Simulation summary

## Er4OsBr4 in C2/c
r²SCAN results
remark: 4f moments left out
magnetization M: 0.00 μB/atom

## Y2InAl2 in P4/mbm
r2SCAN+rVV10 results
magnetization M: 0.00 μB/atom

## Fe3Co4 in I4/mmm
r²SCAN results
magnetization M: 2.24 μB/atom

## Sr2AlNbO6 (strontium aluminum niobate) in Fm-3m
r2SCAN+rVV10 results
magnetization M: 0.00 μB/atom

## Y3In in P6_3/mmc
r2SCAN+rVV10 results
magnetization M: 0.45 μB/atom

## K16Na16HfO3(TeO3)15 in P3
r²SCAN results
magnetization M: 0.00 μB/atom

## La3Mg4In4 in Immm
r²SCAN results
magnetization M: 0.00 μB/atom

## Mg3ZnTe4 in P-43m
r²SCAN results
magnetization M: 0.00 μB/atom

## Ti7W(CO3)16 in P-1
r²SCAN results
magnetization M: 0.00 μB/atom

## Na2Ti12O25 in P1
r2SCAN+U results
magnetization M: 0.00 μB/atom

## Zr32C31 in Pm-3m
r²SCAN results
magnetization M: 0.00 μB/atom

## La2Mo3O12 in C2/c
HSE results
magnetization M: 0.00 μB/atom

## Tb4Ir7Ge6 in Im-3m
r²SCAN results
remark: 4f moments left out
magnetization M: 0.00 μB/atom

## LaScCu4 in P6/mmm
r²SCAN results
magnetization M: 0.00 μB/atom

## SrZr(BO3)2 in R-3
r2SCAN+rVV10 results
magnetization M: 0.00 μB/atom

## Cs2SnAs2 in Ibam
r2SCAN+rVV10 results
magnetization M: 0.00 μB/atom